DFT results

ordered Mg0.5Zn0.5O (P4/mmm), applied [001]–[100] shear of +1.5% / PBEsol (remark: doubtful) / directionally averaged hole effective mass (harmonic mean): 0.741 m0
zinc germanium nitride (ZnGeN2) (R-3m), under biaxial strain of +2.4% in the (0001) plane, other dimensions fixed / mBJ / directionally averaged hole effective mass (harmonic mean): 0.734 m0